First-principles data

amorphous InGaZnO4 of low density (4.75 g/cm³), In atom (neighbours O at 2.12, 2.17, 2.21, 2.28 and 2.39 Å; H at 1.95 Å; nearest metal Ga at 3.07 Å; 1.95 Å from the defect) at an O vacancy holding two H (charge +1; as two H on metals; the missing O was bonded to 1 In and 3 Zn; nearest metals Zn at 1.8 Å, In at 2.0 Å, Zn at 2.1 Å, Zn at 3.0 Å and Zn at 3.1 Å) by HSE06 on r²SCAN geometries (remark: a learned potential made the glass; the structure isn't a minimum in HSE06; this form is never the stable one in HSE06) → s-channel spin population in the atom's projector augmented-wave sphere 0.007 electrons, p-orbital spin population in the atom's PAW sphere 0.009 electrons, d contribution to the atomic spin moment inside the PAW sphere 0.004 electrons